Calculated properties

Crystal	Space group	Method	Remark	Enthalpy of mixing ΔH_mix from the C2/c end members CuInW₂O₈ and CuScW₂O₈ [meV atom⁻¹]
Cu₂ScInW₄O₁₆	C2	HSE06 hybrid DFT	doubtful: it includes the strain energy of another functional's geometry	0.122